Relaxed structures from a DFT study of these cases, among others:
- a bilayer of HfSSe (S-Hf-Se from the bottom) on GaSe in AbbA BcA stacking; sites lettered from the bottom, anions in capitals, strained to a common lattice
- a bilayer of HfSSe (S-Hf-Se from the bottom) on GaSe in AbbA CaB stacking; sites lettered from the bottom, anions in capitals, strained to a common lattice
- a bilayer of HfSSe (S-Hf-Se from the bottom) on GaSe midway between AbbA BcA and AbbA CaB stacking; sites lettered from the bottom, anions in capitals, strained to a common lattice
- a bilayer of HfSSe (S-Hf-Se from the bottom) on GaSe in AbbA AbC stacking; sites lettered from the bottom, anions in capitals, strained to a common lattice
- a bilayer of HfSSe (S-Hf-Se from the bottom) on GaSe sliding from AbbA BcA to AbbA CaB stacking; sites lettered from the bottom, anions in capitals, strained to a common lattice
- a bilayer of HfSSe (S-Hf-Se from the bottom) on GaSe with its upper layer shifted 1/6 of the cell's long diagonal from AbbA AbC stacking; sites lettered from the bottom, anions in capitals, strained to a common lattice
- a bilayer of HfSSe (S-Hf-Se from the bottom) on GaSe with its upper layer shifted 5/12 of the cell's long diagonal from AbbA AbC stacking; sites lettered from the bottom, anions in capitals, strained to a common lattice
- a bilayer of HfSSe (S-Hf-Se from the bottom) on GaSe with its upper layer shifted 7/12 of the cell's long diagonal from AbbA AbC stacking; sites lettered from the bottom, anions in capitals, strained to a common lattice

They can include metastable forms, forms that only their symmetry keeps from distorting, and reference structures, such as a clean host or a free molecule. Many lattices were held, and may come from another functional.

A free-standing sheet (2 Ga, 1 Hf, 1 S and 3 Se atoms), relaxed in r2SCAN+rVV10:
7
Lattice="3.2212 -1.8598 0 3.2212 1.8598 0 0 0 25" pbc="T T F"
Se 0 0 6.752
Ga 2.147 0 7.929
Ga 2.147 0 10.36
Se 0 0 11.538
S 0 0 15.299
Hf 2.147 0 16.67
Se 4.295 0 18.263

A free-standing sheet (2 Ga, 1 Hf, 1 S and 3 Se atoms), relaxed in r2SCAN+rVV10 with the layers' lateral shift held:
7
Lattice="3.2212 -1.8598 0 3.2212 1.8598 0 0 0 25" pbc="T T F"
Se 0.011 0 6.873
Ga 2.159 0 8.05
Ga 2.138 0 10.481
Se 6.429 0 11.659
S 1.077 0 15.164
Hf 3.219 0 16.535
Se 5.367 0 18.128

A free-standing sheet (2 Ga, 1 Hf, 1 S and 3 Se atoms), relaxed in r2SCAN+rVV10:
7
Lattice="3.2212 -1.8598 0 3.2212 1.8598 0 0 0 25" pbc="T T F"
Se 0 0 7.052
Ga 2.147 0 8.229
Ga 2.147 0 10.66
Se 0 0 11.837
S 2.147 0 15.014
Hf 4.295 0 16.386
Se 0 0 17.98

A free-standing sheet (2 Ga, 1 Hf, 1 S and 3 Se atoms), relaxed in r2SCAN+rVV10 with the layers' lateral shift held:
7
Lattice="3.2212 -1.8598 0 3.2212 1.8598 0 0 0 25" pbc="T T F"
Se 6.436 0 7.017
Ga 2.141 0 8.194
Ga 2.153 0 10.625
Se 0.007 0 11.803
S 2.683 0 15.037
Hf 4.832 0 16.409
Se 0.538 0 18.003

A free-standing sheet (2 Ga, 1 Hf, 1 S and 3 Se atoms), relaxed in r2SCAN+rVV10 with the layers' lateral shift held:
7
Lattice="3.2212 -1.8598 0 3.2212 1.8598 0 0 0 25" pbc="T T F"
Se 6.44 0 6.987
Ga 2.145 0 8.164
Ga 2.151 0 10.595
Se 0.002 0 11.772
S 3.221 0 15.07
Hf 5.368 0 16.442
Se 1.075 0 18.035

A free-standing sheet (2 Ga, 1 Hf, 1 S and 3 Se atoms), relaxed in r2SCAN+rVV10 with the layers' lateral shift held:
7
Lattice="3.2212 -1.8598 0 3.2212 1.8598 0 0 0 25" pbc="T T F"
Se 0.002 0 6.998
Ga 2.149 0 8.175
Ga 2.147 0 10.606
Se 6.44 0 11.783
S 3.759 0 15.064
Hf 5.904 0 16.435
Se 1.611 0 18.028

A free-standing sheet (2 Ga, 1 Hf, 1 S and 3 Se atoms), relaxed in r2SCAN+rVV10:
7
Lattice="3.2212 -1.8598 0 3.2212 1.8598 0 0 0 25" pbc="T T F"
Se 0 0 7.027
Ga 2.147 0 8.204
Ga 2.147 0 10.635
Se 0 0 11.811
S 4.295 0 15.049
Hf 0 0 16.42
Se 2.147 0 18.013

A free-standing sheet (2 Ga, 1 Hf, 1 S and 3 Se atoms), relaxed in r2SCAN+rVV10 with the layers' lateral shift held:
7
Lattice="3.2212 -1.8598 0 3.2212 1.8598 0 0 0 25" pbc="T T F"
Se 6.434 0 6.866
Ga 2.139 0 8.043
Ga 2.154 0 10.474
Se 0.01 0 11.651
S 5.366 0 15.175
Hf 1.075 0 16.545
Se 3.222 0 18.139

A free-standing sheet (2 Ga, 1 Hf, 1 S and 3 Se atoms), relaxed in rev-vdW-DF2:
7
Lattice="3.2282 -1.8638 0 3.2282 1.8638 0 0 0 26" pbc="T T F"
Se 0 0 7.248
Ga 2.152 0 8.455
Ga 2.152 0 10.903
Se 0 0 12.112
S 0 0 15.768
Hf 2.152 0 17.142
Se 4.304 0 18.753

A free-standing sheet (2 Ga, 1 Hf, 1 S and 3 Se atoms), relaxed in rev-vdW-DF2 with the layers' lateral shift held:
7
Lattice="3.2282 -1.8638 0 3.2282 1.8638 0 0 0 26" pbc="T T F"
Se 0.012 0 7.362
Ga 2.164 0 8.57
Ga 2.142 0 11.018
Se 6.442 0 12.227
S 1.079 0 15.642
Hf 3.226 0 17.017
Se 5.379 0 18.627

A free-standing sheet (2 Ga, 1 Hf, 1 S and 3 Se atoms), relaxed in rev-vdW-DF2:
7
Lattice="3.2282 -1.8638 0 3.2282 1.8638 0 0 0 26" pbc="T T F"
Se 0 0 7.532
Ga 2.152 0 8.739
Ga 2.152 0 11.188
Se 0 0 12.397
S 2.152 0 15.504
Hf 4.304 0 16.88
Se 0 0 18.491

A free-standing sheet (2 Ga, 1 Hf, 1 S and 3 Se atoms), relaxed in rev-vdW-DF2 with the layers' lateral shift held:
7
Lattice="3.2282 -1.8638 0 3.2282 1.8638 0 0 0 26" pbc="T T F"
Se 6.449 0 7.501
Ga 2.145 0 8.709
Ga 2.159 0 11.157
Se 0.008 0 12.366
S 2.689 0 15.521
Hf 4.842 0 16.898
Se 0.539 0 18.508

A free-standing sheet (2 Ga, 1 Hf, 1 S and 3 Se atoms), relaxed in rev-vdW-DF2 with the layers' lateral shift held:
7
Lattice="3.2282 -1.8638 0 3.2282 1.8638 0 0 0 26" pbc="T T F"
Se 6.453 0 7.464
Ga 2.148 0 8.671
Ga 2.157 0 11.12
Se 0.003 0 12.329
S 3.228 0 15.564
Hf 5.38 0 16.94
Se 1.077 0 18.55

A free-standing sheet (2 Ga, 1 Hf, 1 S and 3 Se atoms), relaxed in rev-vdW-DF2 with the layers' lateral shift held:
7
Lattice="3.2282 -1.8638 0 3.2282 1.8638 0 0 0 26" pbc="T T F"
Se 0.001 0 7.475
Ga 2.153 0 8.682
Ga 2.152 0 11.13
Se 6.454 0 12.339
S 3.767 0 15.557
Hf 5.917 0 16.933
Se 1.615 0 18.543

A free-standing sheet (2 Ga, 1 Hf, 1 S and 3 Se atoms), relaxed in rev-vdW-DF2:
7
Lattice="3.2282 -1.8638 0 3.2282 1.8638 0 0 0 26" pbc="T T F"
Se 0 0 7.51
Ga 2.152 0 8.717
Ga 2.152 0 11.165
Se 0 0 12.373
S 4.304 0 15.535
Hf 0 0 16.911
Se 2.152 0 18.521

A free-standing sheet (2 Ga, 1 Hf, 1 S and 3 Se atoms), relaxed in rev-vdW-DF2 with the layers' lateral shift held:
7
Lattice="3.2282 -1.8638 0 3.2282 1.8638 0 0 0 26" pbc="T T F"
Se 6.448 0 7.349
Ga 2.144 0 8.556
Ga 2.158 0 11.005
Se 0.01 0 12.214
S 5.378 0 15.66
Hf 1.078 0 17.035
Se 3.229 0 18.645

A free-standing sheet (2 Ga, 1 Hf, 1 S and 3 Se atoms), relaxed in optB86b-vdW:
7
Lattice="3.222 -1.8602 0 3.222 1.8602 0 0 0 26" pbc="T T F"
Se 0 0 7.247
Ga 2.148 0 8.456
Ga 2.148 0 10.899
Se 0 0 12.11
S 0 0 15.763
Hf 2.148 0 17.14
Se 4.296 0 18.753

A free-standing sheet (2 Ga, 1 Hf, 1 S and 3 Se atoms), relaxed in optB86b-vdW with the layers' lateral shift held:
7
Lattice="3.222 -1.8602 0 3.222 1.8602 0 0 0 26" pbc="T T F"
Se 0.012 0 7.359
Ga 2.16 0 8.568
Ga 2.138 0 11.012
Se 6.43 0 12.222
S 1.077 0 15.639
Hf 3.22 0 17.018
Se 5.369 0 18.631

A free-standing sheet (2 Ga, 1 Hf, 1 S and 3 Se atoms), relaxed in optB86b-vdW:
7
Lattice="3.222 -1.8602 0 3.222 1.8602 0 0 0 26" pbc="T T F"
Se 0 0 7.53
Ga 2.148 0 8.739
Ga 2.148 0 11.183
Se 0 0 12.393
S 2.148 0 15.5
Hf 4.296 0 16.88
Se 0 0 18.493

A free-standing sheet (2 Ga, 1 Hf, 1 S and 3 Se atoms), relaxed in optB86b-vdW with the layers' lateral shift held:
7
Lattice="3.222 -1.8602 0 3.222 1.8602 0 0 0 26" pbc="T T F"
Se 6.436 0 7.498
Ga 2.14 0 8.707
Ga 2.155 0 11.151
Se 0.008 0 12.361
S 2.683 0 15.519
Hf 4.833 0 16.899
Se 0.538 0 18.511

A free-standing sheet (2 Ga, 1 Hf, 1 S and 3 Se atoms), relaxed in optB86b-vdW with the layers' lateral shift held:
7
Lattice="3.222 -1.8602 0 3.222 1.8602 0 0 0 26" pbc="T T F"
Se 6.44 0 7.462
Ga 2.144 0 8.672
Ga 2.152 0 11.116
Se 0.003 0 12.327
S 3.222 0 15.558
Hf 5.369 0 16.938
Se 1.075 0 18.55

A free-standing sheet (2 Ga, 1 Hf, 1 S and 3 Se atoms), relaxed in optB86b-vdW with the layers' lateral shift held:
7
Lattice="3.222 -1.8602 0 3.222 1.8602 0 0 0 26" pbc="T T F"
Se 0.002 0 7.473
Ga 2.15 0 8.682
Ga 2.148 0 11.126
Se 6.441 0 12.336
S 3.76 0 15.553
Hf 5.906 0 16.932
Se 1.611 0 18.544

A free-standing sheet (2 Ga, 1 Hf, 1 S and 3 Se atoms), relaxed in optB86b-vdW:
7
Lattice="3.222 -1.8602 0 3.222 1.8602 0 0 0 26" pbc="T T F"
Se 0 0 7.506
Ga 2.148 0 8.715
Ga 2.148 0 11.159
Se 0 0 12.368
S 4.296 0 15.533
Hf 0 0 16.912
Se 2.148 0 18.525

A free-standing sheet (2 Ga, 1 Hf, 1 S and 3 Se atoms), relaxed in optB86b-vdW with the layers' lateral shift held:
7
Lattice="3.222 -1.8602 0 3.222 1.8602 0 0 0 26" pbc="T T F"
Se 6.435 0 7.348
Ga 2.139 0 8.557
Ga 2.155 0 11.001
Se 0.011 0 12.212
S 5.367 0 15.653
Hf 1.076 0 17.032
Se 3.223 0 18.645

A free-standing sheet (2 Ga, 1 Hf, 1 S and 3 Se atoms), relaxed in LDA:
7
Lattice="3.1725 -1.8317 0 3.1725 1.8317 0 0 0 25" pbc="T T F"
Se 0 0 6.84
Ga 2.115 0 8.027
Ga 2.115 0 10.43
Se 0 0 11.619
S 0 0 15.183
Hf 2.115 0 16.55
Se 4.23 0 18.147

A free-standing sheet (2 Ga, 1 Hf, 1 S and 3 Se atoms), relaxed in LDA with the layers' lateral shift held:
7
Lattice="3.1725 -1.8317 0 3.1725 1.8317 0 0 0 25" pbc="T T F"
Se 0.009 0 6.954
Ga 2.124 0 8.141
Ga 2.107 0 10.544
Se 6.335 0 11.734
S 1.059 0 15.056
Hf 3.171 0 16.424
Se 5.287 0 18.021

A free-standing sheet (2 Ga, 1 Hf, 1 S and 3 Se atoms), relaxed in LDA:
7
Lattice="3.1725 -1.8317 0 3.1725 1.8317 0 0 0 25" pbc="T T F"
Se 0 0 7.14
Ga 2.115 0 8.327
Ga 2.115 0 10.73
Se 0 0 11.92
S 2.115 0 14.892
Hf 4.23 0 16.263
Se 0 0 17.861

A free-standing sheet (2 Ga, 1 Hf, 1 S and 3 Se atoms), relaxed in LDA with the layers' lateral shift held:
7
Lattice="3.1725 -1.8317 0 3.1725 1.8317 0 0 0 25" pbc="T T F"
Se 6.338 0 7.103
Ga 2.108 0 8.29
Ga 2.122 0 10.693
Se 0.008 0 11.883
S 2.643 0 14.919
Hf 4.759 0 16.29
Se 0.53 0 17.887

A free-standing sheet (2 Ga, 1 Hf, 1 S and 3 Se atoms), relaxed in LDA with the layers' lateral shift held:
7
Lattice="3.1725 -1.8317 0 3.1725 1.8317 0 0 0 25" pbc="T T F"
Se 6.34 0 7.067
Ga 2.11 0 8.254
Ga 2.12 0 10.657
Se 0.004 0 11.847
S 3.172 0 14.96
Hf 5.287 0 16.33
Se 1.059 0 17.927

A free-standing sheet (2 Ga, 1 Hf, 1 S and 3 Se atoms), relaxed in LDA with the layers' lateral shift held:
7
Lattice="3.1725 -1.8317 0 3.1725 1.8317 0 0 0 25" pbc="T T F"
Se 0 0 7.074
Ga 2.115 0 8.261
Ga 2.116 0 10.664
Se 6.344 0 11.853
S 3.702 0 14.959
Hf 5.815 0 16.328
Se 1.587 0 17.925

A free-standing sheet (2 Ga, 1 Hf, 1 S and 3 Se atoms), relaxed in LDA:
7
Lattice="3.1725 -1.8317 0 3.1725 1.8317 0 0 0 25" pbc="T T F"
Se 0 0 7.102
Ga 2.115 0 8.289
Ga 2.115 0 10.692
Se 0 0 11.881
S 4.23 0 14.945
Hf 0 0 16.314
Se 2.115 0 17.911

A free-standing sheet (2 Ga, 1 Hf, 1 S and 3 Se atoms), relaxed in LDA with the layers' lateral shift held:
7
Lattice="3.1725 -1.8317 0 3.1725 1.8317 0 0 0 25" pbc="T T F"
Se 6.34 0 6.941
Ga 2.11 0 8.128
Ga 2.119 0 10.531
Se 0.006 0 11.72
S 5.286 0 15.073
Hf 1.059 0 16.441
Se 3.172 0 18.039

A free-standing sheet (2 Ga, 1 Hf, 1 S and 3 Se atoms), relaxed in r2SCAN+rVV10 with the layers' lateral shift held:
7
Lattice="3.2212 -1.8598 0 3.2212 1.8598 0 0 0 25" pbc="T T F"
Se 3.219 1.847 6.941
Ga 2.145 -0.013 8.118
Ga 2.15 0.011 10.549
Se 3.223 -1.845 11.727
S 3.221 0.462 15.106
Hf 5.368 0.466 16.477
Se 1.074 0.467 18.071
